Simulation summary

1. Sb₈O₃₂NP₇ (#8): an optimally tuned hybrid with spin-orbit coupling theoretical bandgap energy 4.3 eV
2. OsCa₁₆Si₇O₃₂ (#8): HSE06 hybrid DFT theoretical bandgap energy 2.2 eV
3. Au₂Mg₉Sr (#141): HSE06 hybrid DFT theoretical bandgap energy 0.0 eV
4. Cu₂AgAsS₄ (#121): DD-r2SCANH with spin-orbit coupling theoretical bandgap energy 1.2 eV
5. Sn₂CuZr (#129): HSE06 hybrid DFT theoretical bandgap energy 0.0 eV
6. Mg2InSbN4 (Pc): HSE06 hybrid DFT theoretical bandgap energy 2.4 eV
7. SnHgTl₂Te₄ (#121): r2SCANh theoretical bandgap energy 0.9 eV
8. Sr₂OTe (#129): HSE06 hybrid DFT theoretical bandgap energy 2.8 eV